formula & symmetry & case & theory & remark & ionization energy [eV] \\
\hline
BaC2 & C2/c & (010) surface, 4.7 Å film & DFT-r2SCAN & - & 4.4 \\
Cu2GeO3 & Cc & (010) surface, 15.9 Å film & WC & doubtful: the cells may differ in a second way, such as a distortion that only some of them made, so their differences needn't come from the stated change & 5.3 \\
LaAuO & P4/nmm & (101) surface, 3.5 Å film & r2SCAN+D3(BJ)-ATM & - & 3.9 \\
(100)-oriented Ag$_3$AsS$_4$ surface & No. 121 & thickness t = 8.4 Å & DFT (LDA) & - & 5.8 \\
(100)-oriented Tl$_2$HgGeTe$_4$ surface & No. 121 & thickness t = 12.5 Å & TASK & - & 5.4 \\
CoCl$_3$ & No. 12 & free-standing 2D crystal, 3 monolayers & DFT-HSE06 & - & 8.3 \\
(11$\bar{2}$0)-oriented Mg$_2$CdZn$_2$Se$_5$ surface & No. 160 & thickness t = 8.2 Å & r2SCAN+D3(BJ)-ATM & - & 6.1 \\
(010)-oriented Be$_2$Zn$_3$SSe$_4$ surface & No. 8 & thickness t = 7.6 Å & WC & - & 5.9 \\
(10$\bar{1}$0)-oriented KYTe$_2$ surface & No. 166 & thickness t = 7.7 Å & SCAN+rVV10 & - & 4.6 \\
(010)-oriented Cd$_5$SSe$_2$Te$_2$ surface & No. 8 & thickness t = 4.4 Å & DFT-PBEsol & - & 5.6 \\
(010)-oriented Cd$_2$Hg$_2$ZnS$_5$ surface & No. 8 & thickness t = 8.1 Å & DFT-HSE06 & - & 6.4 \\
NaLiTe & Pnma & (010) surface, 11.4 Å film & DFT-r2SCAN & - & 4.9 \\
Cu2InAlS2Se2 & C2 & (100) surface, 8.3 Å film & DFT (LDA) & - & 4.8 \\
(110)-oriented ScInZnSe$_3$ surface & No. 63 & thickness t = 7.5 Å & vdW-DF & - & 5.3 \\
AsP & No. 12 & free-standing 2D crystal, 3 monolayers & vdW-DF & - & 4.8 \\
(010)-oriented Ga$_4$AlP$_3$Sb$_2$ surface & No. 8 & thickness t = 8.1 Å & optPBE-vdW & - & 5.2 \\
(001)-oriented PbO surface & No. 19 & thickness t = 13.0 Å & DFT-HSE06 & - & 5.2 \\
Ca$_2$MnBr$_6$ & - & free-standing 2D crystal & DFT-HSE06 & - & 7.6 \\
(010)-oriented InAlPSb surface & No. 9 & thickness t = 12.7 Å & DFT-PBEsol & - & 5.0 \\
PbI$_2$ & No. 156 & free-standing 2D crystal, 4 monolayers & DFT-r2SCAN & - & 6.4 \\
(010)-oriented CsVCl$_6$ surface & No. 12 & thickness t = 6.9 Å & HSE03 & - & 7.8 \\
(110)-oriented La$_2$AuP$_2$O surface & No. 12 & thickness t = 4.0 Å & DFT-PBEsol & - & 4.1 \\
Ag2CdSiS3Se & Cm & (010) surface, 11.7 Å film & DFT-PBEsol & - & 5.9 \\
(110)-oriented RbKCl$_2$ surface & No. 225 & thickness t = 10.8 Å & OFR2 & - & 5.4 \\
(010)-oriented Tl$_4$SSe surface & No. 12 & thickness t = 4.4 Å & DFT-HSE06 & - & 4.6 \\
(010)-oriented Sr$_2$HfTe$_4$ surface & No. 55 & thickness t = 6.6 Å & DFT-r2SCAN & - & 4.6 \\
(010)-oriented MgZn$_4$O$_5$ surface & No. 71 & thickness t = 4.3 Å & r2SCAN+D3(BJ) & - & 5.1 \\
(010)-oriented GeSiN$_2$O surface & No. 9 & thickness t = 8.5 Å & DFT-HSE06 & - & 7.4 \\
(110)-oriented Rb$_2$AgNiF$_6$ surface & No. 225 & thickness t = 5.9 Å & DFT-r2SCAN & - & 6.1 \\
(001)-oriented BaZnCl$_4$ surface & No. 60 & thickness t = 10.2 Å & HSE12 & - & 9.0 \\
C$_2$N$_2$H$_5$Cl & No. 36 & free-standing 2D crystal, 2 monolayers & vdW-DF-cx & doubtful & 7.4 \\
CaSb$_2$F$_{12}$ & No. 2 & free-standing 2D crystal, layer count 1 & r2SCAN+rVV10 & - & 11.3 \\